Computed values

MgCuPCl [Pmm2], P = 3 GPa
functional: PBE
volume: 21 Å³ per atom

barium iron niobate (Ba2FeNbO6) [P4/mmm]
functional: PBEsol
remark: not the ground state; without LO-TO splitting
highest zone-center phonon frequency: 601 cm⁻¹

Na4CuMnF8 (sodium copper manganese fluoride) [P4/mmm]
functional: PBE+U
largest spin moment on one atom: 4.640 μB

awaruite (Ni3Fe)
functional: SCAN
density of states within about 0.2 eV of the Fermi level: 0.582 states/eV per atom
spin polarisation near the Fermi level: -56.63 %
largest spin moment on one atom: 3.200 μB
experiment: ordered moment = 2.97 μB (Cu3Au type, for Fe, ordered, neutron diffraction)

W3Ge2Si4 [C2/m], applied [001]–[010] shear of +1.5%
functional: PBEsol
density of states within about 0.2 eV of the Fermi level: 0.131 states/eV per atom
energy relative to the unstrained cell: 1.779 meV/atom
shear stress: 2.712 GPa

W2S3Se, freestanding sheet, uniaxially strained by +4% along a shortest lattice vector, transverse dimensions unchanged
functional: HSE06
remark: doubtful
electron affinity: 3.8 eV

Ta4Co7Ge6 (tantalum cobalt germanide) [Im-3m]
functional: r2SCAN
remark: doubtful
formation energy: -0.2 eV per atom

GaAl6P7 (gallium aluminum phosphide) [Cm], -2% (010) biaxial strain
functional: PBE0
calculated smallest direct gap: 3.027 eV